1. NHN adsorbed on Rh(100): rev-vdW-DF2 nearest-neighbour N_ads–Rh_surf distance 1.97 angstrom, d(N–N) in the adsorbate 1.36 angstrom, nitrogen–hydrogen bond length in the adsorbate 1.03 angstrom